Computed values

## spinel HgAl2S4
r²SCAN results
static dielectric constant κ: 13.4

## magnesium cadmium zinc telluride MgCdZn2Te4 (I-42m, no. 121)
r²SCAN+rVV10 and r²SCAN results
mean energy of the longitudinal polar phonons: 25 meV

## Cu2HgSnS4 (Pmn21)
HSE06 + SOC results
conductivity-to-relaxation-time ratio (undoped, a direction, 600 K): 0.0028 ×10¹⁸ per Ω m s
conductivity-to-relaxation-time ratio (undoped, a direction, 900 K): 0.058 ×10¹⁸ per Ω m s
undoped electrical conductivity over relaxation time along the b axis at 600 K: 0.0033 ×10¹⁸ per Ω m s
undoped electrical conductivity over relaxation time along the b axis at 900 K: 0.067 ×10¹⁸ per Ω m s
σ_cc/τ at zero doping and T = 600 K: 0.0034 ×10¹⁸ per Ω m s
σ_cc/τ at zero doping and T = 900 K: 0.071 ×10¹⁸ per Ω m s

## Ti2GaN MAX phase, N 1s core electrons, reference: TiN, in space group 225
r²SCAN results
binding energy relative to the Fermi level: 397.48 eV
shift in binding energy: 0.31 eV
core-level shift excluding final-state screening: 0.18 eV
final-state relaxation component of ΔBE: 0.13 eV